First-principles data

* Sr2MgZn3 (Imm2): r2SCAN meta-GGA C$_{44}$ 16.7 GPa, C$_{55}$ 14.4 GPa, C$_{66}$ 18.5 GPa
* Bi$_2$YLi$_3$ (#164): r2SCAN meta-GGA C$_{11}$ 90.8 GPa, C$_{12}$ 17.9 GPa, C$_{13}$ 18.8 GPa, C$_{33}$ 82.4 GPa, C$_{44}$ 32.6 GPa, C$_{14}$ -14.3 GPa
* Ca2Ru7O18 (P-1): r2SCAN meta-GGA C$_{24}$ -30.0 GPa, C$_{25}$ 3.7 GPa, C$_{26}$ -30.5 GPa, C$_{34}$ -9.1 GPa, C$_{35}$ -26.7 GPa, C$_{36}$ 6.7 GPa
* AgCuK$_4$Sb$_2$ (#12): r2SCAN+rVV10 C$_{11}$ 39.4 GPa, C$_{12}$ 10.0 GPa, C$_{13}$ 21.7 GPa, C$_{22}$ 43.0 GPa, C$_{23}$ 6.5 GPa, C$_{33}$ 32.7 GPa
* MnNiCuS$_4$ (#74): r2SCAN meta-GGA C$_{44}$ 50.9 GPa, C$_{55}$ 47.9 GPa, C$_{66}$ 33.0 GPa
* Ga$_4$NiCa (#63): r2SCAN meta-GGA C$_{44}$ 45.9 GPa, C$_{55}$ 62.4 GPa, C$_{66}$ 44.7 GPa
* CuSn(SO4)2 (P-1): r2SCAN meta-GGA C$_{24}$ 4.6 GPa, C$_{25}$ 7.1 GPa, C$_{26}$ 4.3 GPa, C$_{34}$ 17.7 GPa, C$_{35}$ 12.0 GPa, C$_{36}$ 3.3 GPa
* Sc$_5$Se$_5$S$_2$ (#12): r2SCAN meta-GGA C$_{46}$ 0.7 GPa
* La$_2$O$_2$CN$_2$ (#194): r2SCAN meta-GGA C$_{11}$ 159 GPa, C$_{12}$ 75.2 GPa, C$_{13}$ 75.3 GPa, C$_{33}$ 176 GPa, C$_{44}$ 3.8 GPa
* Pd$_4$NiFe (#12): r2SCAN meta-GGA C$_{44}$ 83.9 GPa, C$_{55}$ 85.1 GPa, C$_{66}$ 45.4 GPa, C$_{15}$ 11.1 GPa, C$_{25}$ 18.0 GPa, C$_{35}$ -15.6 GPa
* GaLa$_4$AsSe$_2$ (#10): r2SCAN+rVV10 C$_{46}$ 21.0 GPa
* InTi$_2$N MAX phase: r2SCAN meta-GGA C$_{11}$ 266 GPa, C$_{12}$ 68.2 GPa, C$_{13}$ 104 GPa, C$_{33}$ 267 GPa, C$_{44}$ 102 GPa